compound	space group	system	method	remark	result
ZrVGe	I4/mmm	(101) surface, ending in half a plane of V over Zr	r2SCAN	-	change in distance of the outermost V atoms from the slab midplane on relaxation -0.09 Å
BeCdSi2P4	I-4	Li on Be's site	r2SCAN with HSE06 band edges	-	(1-/0) defect level above the top of the valence band 0.05 eV; (1-/0) defect level below the bottom of the conduction band 2.01 eV
BaAg2PdF6	C2/m	interstitial F, in the growth that favours it most	r2SCAN with HSE06 band edges	further charges may be stable	defect formation energy at mid-gap -0.12 eV
nickel carbodiimide (NiCN2)	P63/mmc, No. 194	(10-10) surface plane, terminated by CN2 over 2 Ni	r2SCAN	-	surface energy σ 0.7 J/m2
NpAl2	Fd-3m, No. 227	(110) surface plane, terminated by NpAl over Al	r2SCAN	-	workfunction 3.3 eV
Y6MgIn5	Cmmm, No. 65	(001) surface plane, terminated by MgIn2 over 3 Y	r2SCAN	-	workfunction 3.7 eV
cubic indium oxide	-	complex formed by a substitutional C impurity at the O site and the H interstitial (C_O–H_i)	HSE06	the host may rearrange around C_O–H_i(+5); C_O–H_i(+5) may not be converged; the host may rearrange around C_O–H_i(+3)	(3+/5+) defect level above the top of the valence band 1.67 eV; (3+/5+) defect level below the bottom of the conduction band 0.93 eV
A-type lanthanum oxide	-	complex formed by a substitutional Y impurity at the La site and a substitutional Zr impurity at the La site (Y_La–Zr_La)	r2SCAN	-	(1-/1+) defect level above the top of the valence band 3.98 eV